Computed values

PBEsol on r²SCAN+rVV10 geometries predicts that a BaTiO₃/BaSnO₃ superlattice (perovskite structure, (001) orientation) (3 and 1 cation planes in turn, stress-free, space group Amm2, pseudocubic axes a ≤ b) (remark: not checked against measurements) has a mean Ba Born charge Z* parallel to a of 2.81 e, an average Z*_bb(Ba) of 2.81 e, a Born effective charge along c averaged over all Ba ions of 2.75 e, a mean Ti Born charge Z* parallel to a of 5.66 e, an average Z*_bb(Ti) of 5.66 e and a Born effective charge along c averaged over all Ti ions of 6.24 e.

PBEsol on r²SCAN+rVV10 geometries gives perovskite-type BaTiO₃ in which yttrium replaces 3 of the barium atoms and aluminum replaces 3 of the titanium atoms in 8 formula units (single stress-free SQS cell, P1, axes a_pc ≤ b_pc ≤ c_pc) (remark: not checked against measurements) a mean Ba Born charge Z* parallel to a of 2.84 e, an average Z*_bb(Ba) of 2.89 e, a Born effective charge along c averaged over all Ba ions of 2.85 e, a mean Y Born charge Z* parallel to a of 3.88 e, an average Z*_bb(Y) of 4.01 e and a Born effective charge along c averaged over all Y ions of 4.05 e.

PBEsol on r²SCAN+rVV10 geometries gives perovskite BaZrO₃ with 1 Y and 1 Ta both substituting for Zr per 8 formula units (stress-free P4/m structure, most stable ordering found, pseudocubic frame with a ≤ b ≤ c) (remark: not checked against measurements) a mean Ba Born charge Z* parallel to a of 2.71 e, an average Z*_bb(Ba) of 2.71 e, a Born effective charge along c averaged over all Ba ions of 2.82 e, a mean Zr Born charge Z* parallel to a of 6.04 e, an average Z*_bb(Zr) of 6.04 e and a Born effective charge along c averaged over all Zr ions of 6.07 e.